1. F6IrZn (space group R-3): MVS maximum site-projected spin moment 0.758 μB
2. Mn6SSe2Te3 (space group Pm): DFT (r2SCAN) (remark: not the ground state) maximum site-projected spin moment 4.567 μB
3. Cu2CoCrO4 (space group C2/m), -1.2% biaxial strain in the (001) plane: DFT (r2SCAN) maximum site-projected spin moment 2.489 μB, total energy per atom referenced to zero strain 2.660 meV atom⁻¹, mean in-plane stress σ∥ (positive = tensile) -3.518 GPa
4. MoVTe4 (space group P-6m2): r2SCAN+rVV10 maximum site-projected spin moment 1.249 μB